Simulation summary

[HSE] w-AlN, defect pair of zirconium substituting for aluminum and the hydrogen interstitial, charge +1, spin 1/2, about Cs symmetry, nucleus: N with 4 Al at 1.90 to 1.92 Å and 1 H at 2.04 Å, 2.04 Å from the atom with the most spin, mean of 2 alike (remark: this charge is never the stable one): ¹⁴N Fermi contact hyperfine constant = 13.5 MHz, ¹⁴N anisotropic hyperfine constant b (A∥ = a + 2b) = 4.54 MHz, ¹⁴N quadrupole coupling constant e²qQ/h = 0.39 MHz, EFG asymmetry parameter η = 0.31, spin density integrated over the atom's Voronoi cell = 0.083 electrons, s contribution to the site's PAW-sphere spin magnetisation = 0.006 electrons